Calculated properties

With HSE06 on r²SCAN geometries, we obtain for an O atom (bonded to 1 In, 1 Ga and 1 Zn; 3.71 Å from the defect) at an O vacancy (charge +2; the missing O was bonded to 2 In and 1 Ga; nearest metals Ga at 1.7 Å, In at 2.5 Å, In at 2.7 Å, Zn at 3.1 Å and In at 3.4 Å) in low-density amorphous InGaZnO4 (4.75 g/cm³) (remark: such values missed their lab check; a learned potential made the glass) a ¹⁷O QCC (C_Q) of 6.32 MHz.